DFT results

[rev-vdW-DF2] SnSi₃O₆ (R3, No. 146), on the lattice of SnGe3O6: isotropic shear modulus μ (Hill approximation) = 20.13 GPa, polycrystalline Young's modulus (Hill) = 48.88 GPa, elastic stiffness constant C11 = 143.7 GPa, elastic stiffness constant C12 = 59.82 GPa, elastic stiffness constant C13 = -2.61 GPa
[EAM (force field)] Pt3Pd2Cu (P-3m1): isotropic shear modulus μ (Hill approximation) = 61.91 GPa, polycrystalline Young's modulus (Hill) = 171.1 GPa, elastic stiffness constant C11 = 362.7 GPa, elastic stiffness constant C12 = 212.5 GPa, elastic stiffness constant C13 = 181.2 GPa, elastic stiffness constant C33 = 310.7 GPa
[PET-MAD-S 1.6 (machine-learned potential)] IrSnTe₄ (C2, No. 5): isotropic shear modulus μ (Hill approximation) = 16.05 GPa, polycrystalline Young's modulus (Hill) = 42.17 GPa, Γ-point frequency of the computational cell's topmost phonon branch = 156.5 cm⁻¹, ΔE relative to the C2/m configuration = 8.789 meV atom⁻¹, Hill-averaged Poisson ratio = 0.314, speed of sound (longitudinal, polycrystalline) = 2.707 km s⁻¹
[SevenNet-l3i5 (machine-learned potential)] PdPt3Ga8 (Pm-3m): isotropic shear modulus μ (Hill approximation) = 3.27 GPa, polycrystalline Young's modulus (Hill) = 9.71 GPa, elastic stiffness constant C11 = 93.06 GPa, elastic stiffness constant C12 = 91.02 GPa, elastic stiffness constant C44 = 6.77 GPa, Hill-averaged Poisson ratio = 0.482
[PBEsol] Cs₂BaZn₂Te₄ (C2/m, No. 12): isotropic shear modulus μ (Hill approximation) = 10.73 GPa, polycrystalline Young's modulus (Hill) = 26.55 GPa, Hill-averaged Poisson ratio = 0.237, speed of sound (longitudinal, polycrystalline) = 2.474 km s⁻¹, speed of sound (shear waves, polycrystal) = 1.452 km s⁻¹
[EAM (force field)] Cu₂Pd₅ (C2/m, No. 12): isotropic shear modulus μ (Hill approximation) = 47.84 GPa, polycrystalline Young's modulus (Hill) = 131.6 GPa, Hill-averaged Poisson ratio = 0.375, speed of sound (longitudinal, polycrystalline) = 4.636 km s⁻¹, speed of sound (shear waves, polycrystal) = 2.072 km s⁻¹, elastic Debye temperature θD = 288.5 K
[PET-OMat-S (machine-learned potential)] Sr₂Mg₂ZnCu₃Si₄ (Cm, No. 8): isotropic shear modulus μ (Hill approximation) = 38.60 GPa, polycrystalline Young's modulus (Hill) = 96.68 GPa, Hill-averaged Poisson ratio = 0.253, speed of sound (longitudinal, polycrystalline) = 5.182 km s⁻¹, speed of sound (shear waves, polycrystal) = 2.982 km s⁻¹, elastic Debye temperature θD = 370.2 K
[PET-OMat-S (machine-learned potential)] Ni₃CoPt₄ (C2/m, No. 12): isotropic shear modulus μ (Hill approximation) = 91.01 GPa, polycrystalline Young's modulus (Hill) = 237.5 GPa, Hill-averaged Poisson ratio = 0.305, speed of sound (longitudinal, polycrystalline) = 4.529 km s⁻¹, speed of sound (shear waves, polycrystal) = 2.401 km s⁻¹, elastic Debye temperature θD = 336.8 K
[SevenNet-l3i5 (machine-learned potential)] infinite-layer SrCuO₂: isotropic shear modulus μ (Hill approximation) = 60.91 GPa, polycrystalline Young's modulus (Hill) = 154.3 GPa, elastic stiffness constant C11 = 233.2 GPa, elastic stiffness constant C12 = 122.2 GPa, elastic stiffness constant C13 = 40.59 GPa, elastic stiffness constant C33 = 162.8 GPa
[WC] Cs2AgAuTe2 (P-6m2): isotropic shear modulus μ (Hill approximation) = 15.41 GPa, polycrystalline Young's modulus (Hill) = 39.38 GPa, elastic stiffness constant C11 = 67.90 GPa, elastic stiffness constant C12 = 36.62 GPa, elastic stiffness constant C13 = 12.58 GPa, elastic stiffness constant C33 = 34.10 GPa
[SevenNet-l3i5 (machine-learned potential)] FeCoMnNi (P2/m, No. 10) (remark: not the ground state): isotropic shear modulus μ (Hill approximation) = 87.34 GPa, polycrystalline Young's modulus (Hill) = 223.7 GPa, Hill-averaged Poisson ratio = 0.281, speed of sound (longitudinal, polycrystalline) = 5.794 km s⁻¹, speed of sound (shear waves, polycrystal) = 3.200 km s⁻¹, elastic Debye temperature θD = 475.7 K [experiment: FeCoMnNi (Fm-3m): shear modulus 77 GPa (polycrystal), Poisson's ratio 0.22 (polycrystal)]
[MACE-MPA-0 (machine-learned potential)] GaAl4PAs4 (R3m): isotropic shear modulus μ (Hill approximation) = 36.64 GPa, polycrystalline Young's modulus (Hill) = 95.81 GPa, elastic stiffness constant C11 = 141.6 GPa, elastic stiffness constant C12 = 59.68 GPa, elastic stiffness constant C13 = 48.99 GPa, elastic stiffness constant C33 = 148.1 GPa
[MACE-MPA-0 (machine-learned potential)] Sc₂Cu₉Ga (P4/mmm, No. 123), on the lattice of Sc2Co9Ga: isotropic shear modulus μ (Hill approximation) = 46.77 GPa, polycrystalline Young's modulus (Hill) = 129.6 GPa, elastic stiffness constant C11 = 219.9 GPa, elastic stiffness constant C12 = 169.0 GPa, elastic stiffness constant C13 = 174.8 GPa, elastic stiffness constant C33 = 224.3 GPa
[PBEsol] InGaMgSe₄ (R3m, No. 160): isotropic shear modulus μ (Hill approximation) = 16.00 GPa, polycrystalline Young's modulus (Hill) = 42.88 GPa, elastic stiffness constant C11 = 76.26 GPa, elastic stiffness constant C12 = 36.86 GPa, elastic stiffness constant C13 = 29.56 GPa, elastic stiffness constant C33 = 60.97 GPa
[SG4] Hg₂Be₄Se₃Te₃ (P3m1, No. 156): isotropic shear modulus μ (Hill approximation) = 25.38 GPa, polycrystalline Young's modulus (Hill) = 66.31 GPa, elastic stiffness constant C11 = 86.72 GPa, elastic stiffness constant C12 = 35.61 GPa, elastic stiffness constant C13 = 37.69 GPa, elastic stiffness constant C33 = 126.8 GPa
[PET-OMat-S (machine-learned potential)] La₂Ag₃Al₄Ge (P4̄m2, No. 115): isotropic shear modulus μ (Hill approximation) = 21.58 GPa, polycrystalline Young's modulus (Hill) = 59.10 GPa, elastic stiffness constant C11 = 117.1 GPa, elastic stiffness constant C12 = 42.43 GPa, elastic stiffness constant C13 = 64.22 GPa, elastic stiffness constant C33 = 101.6 GPa
[PBEsol] Pb₂NiF₆ (P3̄m1, No. 164): isotropic shear modulus μ (Hill approximation) = 25.97 GPa, polycrystalline Young's modulus (Hill) = 70.32 GPa, elastic stiffness constant C11 = 108.2 GPa, elastic stiffness constant C12 = 61.96 GPa, elastic stiffness constant C13 = 64.67 GPa, elastic stiffness constant C33 = 125.4 GPa
[MACE-MPA-0 (machine-learned potential)] TiMoCo4Ag2 (P-4m2): isotropic shear modulus μ (Hill approximation) = 55.54 GPa, polycrystalline Young's modulus (Hill) = 149.4 GPa, elastic stiffness constant C11 = 205.6 GPa, elastic stiffness constant C12 = 164.1 GPa, elastic stiffness constant C13 = 126.3 GPa, elastic stiffness constant C33 = 208.6 GPa
[PET-OMat-S (machine-learned potential)] Cu₂GaAlSe₄ (Aem2, No. 39): isotropic shear modulus μ (Hill approximation) = 25.67 GPa, polycrystalline Young's modulus (Hill) = 67.36 GPa, Γ-point frequency of the computational cell's topmost phonon branch = 370.9 cm⁻¹, ΔE relative to the I4̄2m configuration = 24.94 meV atom⁻¹, Hill-averaged Poisson ratio = 0.312, speed of sound (longitudinal, polycrystalline) = 4.347 km s⁻¹
[PET-OMat-S (machine-learned potential)] Al₂Si₂O₇ (Fd3̄m, No. 227): isotropic shear modulus μ (Hill approximation) = 86.30 GPa, polycrystalline Young's modulus (Hill) = 232.5 GPa, elastic stiffness constant C11 = 568.1 GPa, elastic stiffness constant C12 = 96.32 GPa, elastic stiffness constant C44 = 37.11 GPa, Hill-averaged Poisson ratio = 0.347
[PET-OMat-S (machine-learned potential)] LaCuAg3Si2 (Amm2): isotropic shear modulus μ (Hill approximation) = 41.28 GPa, polycrystalline Young's modulus (Hill) = 107.6 GPa, Hill-averaged Poisson ratio = 0.303, speed of sound (longitudinal, polycrystalline) = 4.420 km s⁻¹, speed of sound (shear waves, polycrystal) = 2.350 km s⁻¹, elastic Debye temperature θD = 295.7 K
[SevenNet-l3i5 (machine-learned potential)] FeMn2S4 (C2/m): isotropic shear modulus μ (Hill approximation) = 56.53 GPa, polycrystalline Young's modulus (Hill) = 142.5 GPa, Hill-averaged Poisson ratio = 0.261, speed of sound (longitudinal, polycrystalline) = 5.744 km s⁻¹, speed of sound (shear waves, polycrystal) = 3.268 km s⁻¹, elastic Debye temperature θD = 457.9 K
[PET-OMat-S (machine-learned potential)] Nb₇W (I4/mmm, No. 139): isotropic shear modulus μ (Hill approximation) = 9.97 GPa, polycrystalline Young's modulus (Hill) = 29.38 GPa, elastic stiffness constant C11 = 199.1 GPa, elastic stiffness constant C12 = 197.3 GPa, elastic stiffness constant C13 = 153.7 GPa, elastic stiffness constant C33 = 238.1 GPa
[PET-OMAD-S (machine-learned potential)] Li₂Ba₂AsBi (Ama2, No. 40): isotropic shear modulus μ (Hill approximation) = 23.59 GPa, polycrystalline Young's modulus (Hill) = 56.58 GPa, Γ-point frequency of the computational cell's topmost phonon branch = 346.8 cm⁻¹, ΔE relative to the P6̄m2 configuration = -2.855 meV atom⁻¹, Hill-averaged Poisson ratio = 0.199, speed of sound (longitudinal, polycrystalline) = 3.411 km s⁻¹